Compound & Symmetry & Theory & Result \\
\hline
ordered Sr0.5Ca0.5Sn & P4/mmm & r2SCAN meta-GGA & bulk resistivity times mean free path along the axis where the product is largest 55.2 ×10⁻¹⁶ Ω m² \\
MgMnSn4 & I4/mcm & r2SCAN meta-GGA & bulk resistivity times mean free path along the axis where the product is largest 18.4 ×10⁻¹⁶ Ω m² \\
IrPd2Zn5 & I4/mmm & r2SCAN meta-GGA & bulk resistivity times mean free path along the axis where the product is largest 14.8 ×10⁻¹⁶ Ω m² \\
Ca3Pd8Zn & R3m & r2SCAN meta-GGA & bulk resistivity times mean free path along the axis where the product is largest 17.2 ×10⁻¹⁶ Ω m² \\
TiPd5Ag2 & I4/mmm & r2SCAN meta-GGA & bulk resistivity times mean free path along the axis where the product is largest 27.5 ×10⁻¹⁶ Ω m² \\
IrPt3Sn4 & P2/m & r2SCAN meta-GGA & bulk resistivity times mean free path along the axis where the product is largest 16.8 ×10⁻¹⁶ Ω m² \\
SnAs & I4mm & r2SCAN+rVV10 & bulk resistivity times mean free path along the axis where the product is largest 78.2 ×10⁻¹⁶ Ω m² \\
VCr2Rh9 & P4/mmm & r2SCAN meta-GGA & bulk resistivity times mean free path along the axis where the product is largest 13.5 ×10⁻¹⁶ Ω m² \\
HfPd4Zn2Ga & P4/mmm & r2SCAN meta-GGA & bulk resistivity times mean free path along the axis where the product is largest 16.1 ×10⁻¹⁶ Ω m² \\
P2Te & C2/m & r2SCAN+rVV10 & bulk resistivity times mean free path along the axis where the product is largest 66.7 ×10⁻¹⁶ Ω m² \\
Mn2Al13 & P-1 & r2SCAN meta-GGA & bulk resistivity times mean free path along the axis where the product is largest 26.0 ×10⁻¹⁶ Ω m² \\
Hf2Zr2Ti3 & C2/m & r2SCAN meta-GGA & bulk resistivity times mean free path along the axis where the product is largest 21.9 ×10⁻¹⁶ Ω m² \\
MgAu5Zn6 & Immm & r2SCAN meta-GGA & bulk resistivity times mean free path along the axis where the product is largest 12.5 ×10⁻¹⁶ Ω m² \\
SrMgCu2Si2 & P-3m1 & r2SCAN meta-GGA & bulk resistivity times mean free path along the axis where the product is largest 18.7 ×10⁻¹⁶ Ω m² \\
W4Mo5 & I4/mmm & r2SCAN meta-GGA & bulk resistivity times mean free path along the axis where the product is largest 8.15 ×10⁻¹⁶ Ω m² \\
Tb2Ru3Si5 & Ibam & r2SCAN meta-GGA & bulk resistivity times mean free path along the axis where the product is largest 128 ×10⁻¹⁶ Ω m² \\
Ca3AcTi4O12 & Pm & r2SCAN+U & bulk resistivity times mean free path along the axis where the product is largest 54.3 ×10⁻¹⁶ Ω m²; transport spin polarization Pt 100 % \\
La3Pt4Al2 & C2/m & r2SCAN meta-GGA & bulk resistivity times mean free path along the axis where the product is largest 24.4 ×10⁻¹⁶ Ω m² \\
BaPt3GaSi & Cmcm & r2SCAN meta-GGA & bulk resistivity times mean free path along the axis where the product is largest 56.3 ×10⁻¹⁶ Ω m² \\
MnAu8Zn2 & C2/m & r2SCAN meta-GGA & bulk resistivity times mean free path along the axis where the product is largest 14.7 ×10⁻¹⁶ Ω m²; transport spin polarization Pt 32 % \\
Hf4MnPd & P4/mmm & r2SCAN meta-GGA & bulk resistivity times mean free path along the axis where the product is largest 20.3 ×10⁻¹⁶ Ω m²; transport spin polarization Pt 10 % \\
YPt3P & I4mm & r2SCAN meta-GGA & bulk resistivity times mean free path along the axis where the product is largest 20.6 ×10⁻¹⁶ Ω m² \\
FeRuRh6 & P4/mmm & r2SCAN meta-GGA & bulk resistivity times mean free path along the axis where the product is largest 11.9 ×10⁻¹⁶ Ω m² \\
YPtAl6 & P4/mmm & r2SCAN meta-GGA & bulk resistivity times mean free path along the axis where the product is largest 24.5 ×10⁻¹⁶ Ω m² \\
MgPdSn2 & P21/m & r2SCAN meta-GGA & bulk resistivity times mean free path along the axis where the product is largest 23.8 ×10⁻¹⁶ Ω m² \\
La2NiAg3 & Pmm2 & r2SCAN meta-GGA & bulk resistivity times mean free path along the axis where the product is largest 18.5 ×10⁻¹⁶ Ω m² \\
Sc2CuAl & Amm2 & r2SCAN meta-GGA & bulk resistivity times mean free path along the axis where the product is largest 25.2 ×10⁻¹⁶ Ω m²; transport spin polarization Pt -9 % \\
Pd5Pt6Al & Immm & r2SCAN meta-GGA & bulk resistivity times mean free path along the axis where the product is largest 10.3 ×10⁻¹⁶ Ω m² \\
Zr2GeAs & R-3m & r2SCAN meta-GGA & bulk resistivity times mean free path along the axis where the product is largest 14.3 ×10⁻¹⁶ Ω m² \\
MgRh2Ga2 & P4/mbm & r2SCAN meta-GGA & bulk resistivity times mean free path along the axis where the product is largest 15.1 ×10⁻¹⁶ Ω m² \\
La11Au4In9 & Cmmm & r2SCAN meta-GGA & bulk resistivity times mean free path along the axis where the product is largest 52.2 ×10⁻¹⁶ Ω m² \\
wilkmanite (Ni3Se4) & C2/m & r2SCAN meta-GGA & bulk resistivity times mean free path along the axis where the product is largest 22.4 ×10⁻¹⁶ Ω m²; transport spin polarization Pt 37 % \\